DFT results

At the MACE-MPA-0 (machine-learned potential) level, Cu9TiPt2 (space group P4/mmm, #123) shows a K_0 of 143 GPa.